DFT results

| crystal | space group | system | experimental value | method | remark | result |
|---|---|---|---|---|---|---|
| AgAu | Pm$\bar{3}$m, cubic | - | Ag0.5Au0.5 (alloy, Fm-3m): formation enthalpy = -0.95 kcal/mol (solid solution) | PET-MAD-S 1.6 (machine-learned potential) | - | ΔE$_{f}$ -0.01 eV atom⁻¹ |
| CdZn$_{2}$Au$_{8}$ | C2/m, monoclinic | - | - | PBEsol | - | N(E) within ~0.4 eV of E$_{F}$ 0.261 states/eV per atom |
| anatase titanium dioxide | - | ε_[100] = -1.5%, uniaxial | - | GFN1-xTB (tight binding) | - | strain energy per atom 0.720 meV per atom; uniaxial stress σ (positive in tension) -1.487 GPa |
| Sb$_{2}$CrO$_{2}$S$_{3}$ | I4/mmm, tetragonal | (101)-layered antiferromagnetic order | - | HSE06 | doubtful: it includes the strain energy of another functional's geometry | E − E(FM start) 30.01 meV per Cr atom |
| Al$_{3}$In$_{2}$N$_{3}$P$_{2}$ | R3m, rhombohedral | - | - | HSE06 | doubtful: it includes the strain energy of another functional's geometry | ΔE$_{f}$ -0.42 eV atom⁻¹ |
| CrBiCl$_{6}$ | C2, monoclinic | parallel spin alignment | - | LDA+U | - | largest atomic spin magnetic moment 2.891 Bohr magnetons |
| Zn$_{2}$Pb$_{2}$SeTe$_{3}$ | P$\bar{4}$m2, tetragonal | 1.5 GPa | - | r²SCAN | - | E$_{onset}$ (α = 10 μm⁻¹) 1.599 eV; R at 589 nm 37.47 %; refractive index at 589 nm 3.881; optical extinction coefficient at a wavelength of 589 nm 1.000; refractive index at 193 nm 1.319; optical extinction coefficient at a wavelength of 193 nm 1.762 |
| Pd$_{2}$Ni$_{2}$Fe$_{7}$Mn$_{3}$ | P4mm, tetragonal | - | - | SevenNet-l3i5 (machine-learned potential) | - | ΔE$_{f}$ -0.06 eV atom⁻¹ |
| Sr2CoB2O6 | C2/m | +3% biaxial strain in the (001) plane | - | BEEF-vdW | - | largest atomic spin magnetic moment 2.600 Bohr magnetons |
| InSb$_{2}$Se | P$\bar{1}$, triclinic | - | - | PBEsol | - | lattice constant a 4.124 Å; unit cell dimension b 7.039 Å; unit cell dimension c 8.801 Å; density ρ 5.920 g/cm³; average nearest-neighbor distance ⟨d$_{NN}$⟩ 2.755 Å |
| Ti2VNi3 | R-3m | -1% uniaxial strain along [1-100] | - | vdW-DF2 | - | N(E) within ~0.2 eV of E$_{F}$ 1.402 states/eV per atom |
| CuMg$_{4}$O$_{5}$ | I4/m, tetragonal | - | - | PBEsol | - | N(E) within ~0.2 eV of E$_{F}$ 0.383 states/eV per atom; spin polarization near the Fermi level -50.30 %; largest atomic spin magnetic moment 0.174 Bohr magnetons |
| Pt$_{3}$Pd$_{3}$Co | R3m, rhombohedral | - | - | EAM (force field) | - | min. optical phonon freq. at Γ (imag. as negative) 35.38 cm^-1 |
| Cu$_{2}$Co$_{20}$FeMn | Amm2, orthorhombic | - | - | SevenNet-0 (machine-learned potential) | - | polycrystalline shear modulus in the Voigt-Reuss-Hill approximation 58.57 GPa; Hill Young's modulus E$_{H}$ 155.0 GPa; Hill-averaged Poisson ratio 0.323; longitudinal acoustic velocity (polycrystalline average) 5.003 km s⁻¹; polycrystalline transverse sound velocity 2.558 km s⁻¹; Debye characteristic temperature from elastic data 384.2 K |
| Y5O | R-3m | - | - | SevenNet-l3i5 (machine-learned potential) | - | compression modulus 46 GPa |
| PdCo$_{7}$ | P$\bar{6}$m2, hexagonal | (10$\bar{1}$0) in-plane biaxial strain of +0.5% | - | TM | - | net magnetic moment μ 1.50 μB per atom |